Calculated properties

Compound	Symmetry	Theory	Result
BaAgIn3	I4mm	DFT-r2SCAN	resistivity × MFP, worst axis 22.6 ×10⁻¹⁶ Ω m²
Ti13Sn3	Pm	DFT-r2SCAN	mean atomic volume 17.9 Å^3/atom
Ba7Ag(BO3)6	P-1	r2SCAN shifted to the HSE06 gap	long-wavelength limit of the optical refractive index n_∞ 3.21; electronic dielectric constant 10.3; index of refraction at 589 nm 1.99; double refraction at long wavelengths 1.921; birefringence (λ = 589 nm) 0.955; direct absorption edge (α = 1 μm⁻¹) 0.38 eV
C32H28CaO14PbS4	C2/m	r2SCAN+rVV10	average electron effective mass 4.80 m_e